Q: What does r²SCAN give for Sc3Cu3Sb4 (No. 220)?
A: The ion-clamped dielectric constant is 29.59, the min. optical phonon freq. (Γ point) is 83 cm^-1 and the ω_max(Γ) with LO–TO splitting is 238 cm^-1.

Q: What does r²SCAN give for NbWS4 (P-6m2)?
A: The energy width ΔE of the transparent range above the lowest plasmon resonance is 0.12 eV, the width of the photon-energy interval showing hyperbolic behaviour is 0.28 eV, the C* is 8, the CIELAB L* is 63, the a* (redness/greenness) is 2 and the b* is -8.

Task: estimate the r²SCAN result for Hf3ON3 (No. 123).
Answer: cell volume per atom 12 A^3/atom

Task: estimate the HSE06 result for Li18ZnNi3Mn4(CO3)8F18 (No. 2).
Answer: theoretical electronic band gap 4.5 eV

Q: What does r2SCAN+rVV10 give for PbCdSiS4 (Pnma)?
A: The ρ_calc is 4.68 g/cm^3, the ΔE vs. competing phases is 13 meV/atom and the atomization energy per atom is 3.84 eV/atom.

Q: What does G0W0 from r2SCAN give for Y3As2Se (Immm) (start: r²SCAN)?
A: The τe at 2 eV (G₀W₀) is 6.3 fs, the electron IMFP at 2 eV (G0W0) is 4.2 nm, the hot-hole lifetime at 2 eV (G0W0) is 17.7 fs, the G0W0 hole inelastic mean free path at 2 eV is 7.1 nm and the electron IMFP at 5 eV (G0W0) is 1.0 nm.

Q: What does r2SCAN+U give for Cs2NiO3 (No. 63)?
A: The ρ_calc is 5.43 g/cm^3 and the ΔE vs. competing phases is 135 meV/atom.

Task: estimate the GGA-PBEsol result for a TaCrGe(10-11) slab (No. 189) (spin-paired calculation).
Answer: surface energy γ 2.6 J m-2